Computed values

Q: What does r²SCAN shifted to the HSE06 gap+SOC give for SnPb2CaBr8 [P2/m]?
A: The long-wavelength limit of the optical refractive index n∞ is 2.17, the electronic part of the relative permittivity (εel) is 4.73, the refractive index n (λ = 589 nm) is 2.33, the long-wavelength birefringence is 0.030, the double refraction for 589 nm light is 0.046 and the V-number is 8.1.

Q: What does r2SCAN give for InCu3Pd6 [P21/m]?
A: The average Bader volume per Pd atom is 16.0 Å3, the average Bader volume per Cu atom is 11.2 Å3 and the average Bader volume per In atom is 14.5 Å3.